Q: What does r²SCAN give for N_O in amorphous In-Ga-Zn-O (In:Ga:Zn = 1:1:4) (charge +1, as N bonded to an O, with O bonded to Zn at 1.94 Å, Ga at 2.00 Å, and N bonded to Zn at 1.91 Å, Zn at 1.93 Å, Ga at 1.95 Å) (remark: a learned potential made the glass)?
A: The O–N bond distance is 1.495 Å, the highest harmonic wavenumber of the defect with the host atoms frozen is 861 cm⁻¹, the Bader charge q_Bader of that O is -0.90 e and the Bader charge q_Bader of that N is -0.90 e.

Q: What does HSE06 ΔSCF on r2SCAN+rVV10 geometries give for an O atom (in C4H10AlO4; bonded to 2 O) of the adsorbed product of the step O-AlMe(OiPr)* + O3 → O-Al(OiPr)(CH2-OOOH)* (earlier: AlMe2(OiPr) monomer binds at O-H and loses Me as CH4) on hydroxylated α-cristobalite SiO2(101) (single silanols, 4.9 OH/nm²) (coverage 0.61 per nm²) (remark: its lab check passed, but had no case like this; the product may have lower forms; less sure, as electrons probably drifted into a level that the hole pulls down)?
A: The O 1s XPS binding energy referred to the vacuum level of the surface before adsorption and calibrated to a single measured peak is 541.44 eV and the oxygen 1s core-electron binding energy shift (ΔCEBE) from the same level in the substrate is 3.48 eV.

Task: estimate the RPBE//r2SCAN+rVV10 result for the etch step (*Si)3Si• + Br2(g) → (*Si)3SiBr + Br(g) (the dangling bond taking Br from Br2) on slab of Si(111) whose top-layer atoms are each capped with one H (1.15 nm² cell) (remark: not checked against measurements).
Answer: energy required to desorb the volatile reaction product 0.23 eV

Q: What does transition-state theory on r2SCAN-D4//PBE0-D3(BJ) give for the gas-phase reaction Si3H8 → Si(SiH3)2 + H2 (remark: not checked against measurements; the saddle lies below the separated products)?
A: The lg(k∞/s⁻¹) at T = 200 °C is -9.0, the lg(k∞/s⁻¹) at T = 300 °C is -4.4 and the lg(k∞/s⁻¹) at T = 400 °C is -1.3.

Q: What does r2SCAN + Boltzmann transport with a constant relaxation time give for KHg intermetallic (No. 2) (r2SCAN structure, axes a < b < c) (remark: this method missed its lab check on Hall coefficients for a constant mean free path; a component's sign depends on the scattering that is assumed; so anisotropic that a polycrystal's value can lie far from the mean)?
A: The directional mean of the ordinary Hall coefficient for ω_cτ ≪ 1 at 295 K (R_H < 0 for electrons) is -9.63 ×10⁻¹⁰ m³/C.

Q: What does scalar-relativistic LDA give for an isolated neutral F–Ru atom pair (lowest electronic state found, relative to the separate atoms) (remark: not checked against measurements)?
A: The interaction energy at a separation of 0.2 Å is 7496.4 eV, the interaction energy at a separation of 0.25 Å is 4655.1 eV, the interaction energy at a separation of 0.3 Å is 3026.0 eV, the interaction energy at a separation of 0.35 Å is 2058.4 eV, the interaction energy at a separation of 0.4 Å is 1458.6 eV and the interaction energy at a separation of 0.45 Å is 1064.6 eV.

Task: estimate the r2SCAN on HSE06 geometries result for a V_Ga center in IGZO (No. 10) (Ga and Zn ordered in rows, charge -2, spin 1/2, about Cs symmetry, nucleus: In with 6 O at 2.10 to 2.25 Å, 3.49 Å from the atom with the most spin) (remark: this charge is never the stable one; a lower, rearranged state exists; the state is in doubt; the isotropic part lacks core polarization).
Answer: indium-115 isotropic HFC constant -11.2 MHz and ¹¹⁵In dipolar hyperfine coupling T (A∥ = A_iso + 2T) 0.25 MHz

Q: What does PBEsol ΔSCF on r2SCAN geometries give for the mean line of the regular N atoms inside the electrode in a stack of TiN(001)/amorphous ZrO2/TiN(001) with an excess of 5.2 O atoms nm⁻² (remark: one small model of the interface)?
A: The N 1s binding energy relative to the Fermi level, calibrated to one measured line is 397.49 eV.

Task: estimate the CCSD(T)//ωB97X-D3(BJ) result for the gas-phase dissociation Ga(NH2)2 → Ga(NH2) + NH2 (remark: not checked against measurements).
Answer: bond dissociation energy at 0 K 1.62 eV

Q: What does HISS give for S on Si's site in 4H-SiC (P63mc) (on the quasi-cubic site of Si, net spin 1 μB at charge -1 and 0 μB at charge -2) (remark: such values missed their lab check)?
A: The free-to-bound emission linewidth at 0 K (hole capture in charge state -2) is 0.44 eV.

Q: What does r2SCAN+rVV10 with PBEsol's Born charges and ε∞ give for rutile TiO2 with 1 Lu for Ti and 1 interstitial H in 8 formula units (lowest arrangement found, stress-free, space group P1, the ideal rutile cell's axes a ≤ b, single domain at 0 K and fixed strain) (remark: this method missed its lab check; undoped rutile TiO2 comes out much too soft)?
A: The secant permittivity along c between ±1 MV/cm is 78.6, the induced polarization at 1 MV/cm in the stiffer direction along the c axis is 6.76 μC cm⁻², the stored energy density at 1 MV/cm along c (stiffer field polarity) is 3.36 J/cm³, the P_ind (1 MV/cm, c axis, softer polarity) is 6.97 μC cm⁻² and the stored energy density W at E = 1 MV/cm (E ∥ c, softer sense) is 3.48 J/cm³.

Task: estimate the PBEsol + dilute-defect thermodynamics result for hafnium disilicide (No. 63) (0.2 at.% excess Hf) (remark: the same calculation in r2SCAN missed its lab check on diffusion in compounds; a lower path may exist).
Answer: effective activation energy for Hf vacancy-mediated diffusion along the a axis at 300 °C (formation + migration) 8.20 eV, apparent a-axis diffusion activation energy at 300 °C, Si antisite–vacancy complex mechanism, formation plus migration 10.22 eV, total effective activation energy along a for diffusion by vacancy pairs (divacancies) at 300 °C, formation plus migration 5.07 eV and Q_eff (E_f + E_m) for diffusion via Hf interstitials, ∥ a, 300 °C 5.66 eV

Task: estimate the r2SCAN+rVV10 result for polar orthorhombic (Pca21) ZrO2 with Al on 3.12% of the cation sites, Gd on 3.12% of the cation sites and compensating vacancies on 1.56% of the O sites (stress-free, one quasi-random Zr30AlGdO63 cell, single domain, axis 1 the long one and 3 along the polarization as counted from fluorite) (remark: not checked against measurements).
Answer: piezoelectric strain constant d33 -2.8 pm/V, piezoelectric strain constant d31 -3.1 pm/V, piezoelectric strain constant d32 -2.8 pm/V, piezoelectric strain constant d15 -2.7 pm/V, piezoelectric strain constant d24 10.7 pm/V and piezoelectric strain coefficient d33,f of a laterally clamped film, along c -4.56 pm/V

Task: estimate the harmonic transition-state theory on optB88-vdW//rev-vdW-DF2 result for the reaction SiCl2* → SiCl* + Cl* on Rh(111) precovered with 15.9 Si per nm² (1.01 nm² cell) (remark: the same calculation in rev-vdW-DF2 missed its lab check on clean surfaces' barriers).
Answer: log10 k_fwd (s⁻¹) at 200 °C 7.9, log10 k_fwd (s⁻¹) at 300 °C 8.7, log10 k_fwd (s⁻¹) at 400 °C 9.2, log10 k_b (s⁻¹ per site, unit coverages) at 300 °C 11.0 and reactive sticking coefficient at 300 °C (log10) 0.0

Q: What does rev-vdW-DF2 give for MoH* + H* → Mo* + H2* on an Si-terminated Mo3Si(110) slab (remark: this method missed its lab check; the saddle is only one stage's, and another may be higher; DFT didn't follow the whole path)?
A: The energy barrier measured from the isolated adsorbed reactants is 0.93 eV.

Task: estimate the r2SCAN with half a core hole result for an O atom (neighbours Ga at 1.90 Å (which has 4 O), Ga at 1.96 Å (4 O), In at 2.27 Å (5 O), In at 2.32 Å (5 O); 2.5 Å from the defect) at an O vacancy (charge +2; the missing O was bonded to 1 In and 2 Ga; nearest metals In at 2.1 Å, Ga at 2.2 Å, Ga at 2.3 Å, Ga at 2.7 Å and Ga at 3.2 Å) in non-crystalline In-Ga oxide of metal composition In:Ga = 1:1 (1 eV broadening, energy scale calibrated to ZnO's measured peak) (remark: not checked against measurements; a learned potential made the glass; includes a lasting rearrangement of the glass).
Answer: σ_peak (O K-edge absorption, 1st of 3 peaks) 1.09 Mb, O K-edge XAS peak cross-section (peak 2 of 3) 1.10 Mb and σ_abs at the 3rd of 3 O K-edge peaks 1.07 Mb

Q: What does r2SCAN+rVV10 give for a 3-layer stack of BN in Ab Ca Ab stacking (sites lettered from the bottom, anions in capitals, in an applied vertical field D/ε0, positive upward, atoms held fixed) (remark: not checked against measurements)?
A: The out-of-plane electronic polarizability per unit area divided by ε_0 (slope of potential step vs. field) is 6.17 Å.

Task: estimate the r2SCAN+rVV10 result for erbium-doped ZrO2 in the polar Pca2_1 phase, Er on 6.25% of cation sites with compensating V_O on 1.56% of O sites ((111) film at +2% biaxial strain, one quasi-random Zr30Er2O63 cell, single domain, axis 1 the long one and 3 along the polarization as counted from fluorite) (remark: not checked against measurements).
Answer: substrate-clamped piezoelectric constant d33,f in the out-of-plane direction 1.15 pm/V

Q: What does B2GP-PLYP-D3(BJ)//ωB97X-D3(BJ) give for gaseous GeMe3(NMe2) (name: (dimethylamino)trimethylgermane) (remark: not checked against measurements)?
A: The IE_v is 7.84 eV and the adiabatic IP is 7.21 eV.

Task: estimate the r2SCAN+rVV10 result for the reaction N-H* + TiI4 → N-TiI3* + HI on amorphous Si3N4 with 4.3 NH2 and 4.3 NH per nm² (1.16 nm² cell) (remark: this method missed its lab check on barriers; its edge-sharing tetrahedra may be unusually reactive; one patch of a glass that a learned potential made; the slab has a lower form).
Answer: activation energy from the adsorbed state 0.45 eV, E_TS relative to the separated reactants -0.83 eV and largest step barrier relative to a minimum on the path 0.82 eV

Task: estimate the RPBE//rev-vdW-DF2 result for Al(N(CH3)2)2I adsorbed on Al-terminated θ-CuAl2(001) (remark: the same calculation in rev-vdW-DF2 missed its lab check on binding energies).
Answer: harmonic-oscillator adsorption free energy at 10 Pa, 200 °C 0.32 eV, harmonic-oscillator adsorption free energy at 10 Pa, 300 °C 0.65 eV and harmonic-oscillator adsorption free energy at 10 Pa, 400 °C 0.97 eV

Q: What does r2SCAN+rVV10 give for an O atom (bonded to 2 Ge of the surface) of reacted N2O (split into N2 (with no bond to the surface) and O (on Ge)) on p(2×2) asymmetric-dimer reconstruction of clean Ge(100) (coverage 0.78 per nm²) (remark: other products may be lower)?
A: The distance from O to the nearest surface Ge atom is 1.74 Å, the O-Ge bond length to surface (max) is 1.85 Å and the z − z(top heavy atom of the adsorbate-free surface) is 0.2 Å.

Task: estimate the r²SCAN result for w-GaN with Mg at 12.5% of the metal sites and charge-balancing vacancies at 4.17% of the N sites (stress-free, one quasi-random Ga42Mg6N46 cell, single domain) (remark: not checked against measurements).
Answer: elastic constant C11 300 GPa, elastic constant C12 117 GPa, elastic constant C13 91 GPa, elastic constant C33 318 GPa and elastic constant C44 80 GPa

Task: estimate the HSE06 on r2SCAN geometries result for the O atom (of those within 4 Å) whose 1s level changes most at an O vacancy (charge 0) in amorphous In-Ga-Zn oxide (In:Ga:Zn = 3:1:2) (remark: such values missed their lab check; a learned potential made the glass; some sites may ionize in a larger cell; some sites include a lasting rearrangement of the glass).
Answer: mean magnitude of the ¹⁷O quadrupolar coupling constant C_Q over 18 sites 3.23 MHz, unsigned ¹⁷O QCC (C_Q), min. over 18 sites 0.41 MHz, highest absolute value of C_Q(¹⁷O) across 18 sites 6.25 MHz, 1σ variation over 18 sites in the unsigned ¹⁷O NMR quadrupolar coupling C_Q 1.40 MHz, ¹⁷O C_Q magnitude (mean of the 3 sites with 3 In and 1 Zn neighbors) 1.85 MHz and size of the quadrupole coupling C_Q of ¹⁷O (mean over the 3 sites where it's bonded to 1 In, 1 Ga and 2 Zn) 3.07 MHz

Task: estimate the transition-state theory on optB88-vdW//r2SCAN+rVV10 result for the reaction Mo(PhEt)2 → C16H19Mo* + H* (by C-H scission; Mo(PhEt)2 = bis(ethylbenzene)molybdenum) at a full inhibitor layer of bis(dimethylamino)dimethylsilane (bound by SiMe2(NMe2)2 → SiC4H12N* + C2H6N*; 1.3 per nm²) on bare W(110) (1.48 nm² cell, gas at 10 Pa) (remark: not checked against measurements; the inhibitors move aside, over an unknown barrier; with estimated vibrations).
Answer: Arrhenius parameter E_a for the rate constant from the adsorbed state at 250 °C 1.10 eV, log10(k/s⁻¹) from the adsorbed state at 250 °C 1.1 and log10 k_r (reverse reaction, k_r in s⁻¹) at 250 °C 1.7

Q: What does r2SCAN+rVV10 give for one CO2 molecule in a-SiCN:H (39 at.% H, Si36N22C28H54) (at one cell's bottleneck, centred 1.96 Å from the nearest atom of the undisturbed glass, closest contact C to H 2.12 Å, at the transition state) (remark: the glass is a bond-switching model; for the intact gas, which may also react with the glass)?
A: The harmonic vibrational frequency of the guest's highest mode with the glass atoms frozen is 2410 cm⁻¹, the 2nd largest harmonic wavenumber of the guest species with the host immobilized is 1360 cm⁻¹, the 3rd highest guest harmonic frequency in the frozen-host approximation is 620 cm⁻¹, the 4th highest harmonic frequency of the guest (host atoms fixed) is 600 cm⁻¹, the 5th highest harmonic frequency of the guest (host atoms fixed) is 200 cm⁻¹ and the 6th highest harmonic frequency of the guest (host atoms fixed) is 190 cm⁻¹.

Task: estimate the scalar-relativistic PBE0 result for an isolated neutral Cl–V atom pair (lowest electronic state found, spin-unrestricted) (remark: unlike r2SCAN's).
Answer: number of excess majority-spin electrons at a distance of 1.1 Å 4, number of excess majority-spin electrons at a distance of 1.2 Å 2, number of excess majority-spin electrons at a distance of 1.3 Å 2, number of excess majority-spin electrons at a distance of 1.4 Å 2 and number of excess majority-spin electrons at a distance of 1.5 Å 2

Task: estimate the harmonic transition-state theory on r2SCAN+rVV10//rev-vdW-DF2 result for the reaction CH3NC(CH2)NCH3* + O* → CH3NC(CH2)NCH2* + OH* on Ru(10-11) (remark: the same calculation in rev-vdW-DF2 missed its lab check on barriers).
Answer: 200 °C forward rate constant per site at unit coverages, log10(k/s⁻¹) -1.2, 300 °C forward rate constant per site at unit coverages, log10(k/s⁻¹) 1.2, 400 °C forward rate constant per site at unit coverages, log10(k/s⁻¹) 2.9 and log10 k_b (s⁻¹ per site, unit coverages) at 300 °C 3.9

Q: What does LDA give for chromium-doped Hf0.5Zr0.5O2 in the polar Pca2_1 phase, Cr on 12.5% of cation sites with compensating V_O on 3.12% of O sites (stress-free, one quasi-random Hf14Zr14Cr4O62 cell) (remark: not checked against measurements)?
A: The unit-cell dimension a is 5.173 Å, the lattice parameter b is 4.970 Å and the unit-cell edge c is 4.992 Å.

Q: What does r2SCAN-D4/SMD//B3LYP-D4 with no outer waters and a literature proton hydration energy give for the conversion of [NbO(H2PO4)(OH)2(H2O)2] to [NbO(HPO4)(OH)2(H2O)]⁻ in water by H⁺ dissociation coupled with H2O elimination (ligand, in any protonation state: phosphate) (remark: the same calculation in ωB97M-V/SMD missed its lab check; the method's mean absolute error on like measurements is 4.0 log units)?
A: The pKa (25 °C) is 0.0.

Q: What does r2SCAN+rVV10 give for wurtzite ZnO with Mg on 33.3% of the cation sites ((0001) film at -1% biaxial strain, one quasi-random Zn32Mg16O48 cell, uniform polarization reversal through the layered hexagonal structure)?
A: The ½ΔP on switching, c-axis component is 87.0 μC cm⁻², the average displacement of the anions with respect to the cations is 1.275 Å and the effective charge of an anion over its travel is -1.98 e.

Q: What does rev-vdW-DF2 give for the CHC adsorbate on the Co/Si-terminated CoSi2(110) facet?
A: The net atoms-in-molecules (AIM) charge of the adsorbate is -1.50 e, the ΔΦ (after minus before adsorption) at one adsorbate per 1.21 nm² is -0.20 eV and the ω_max of the adsorbate (harmonic) is 3021 cm⁻¹.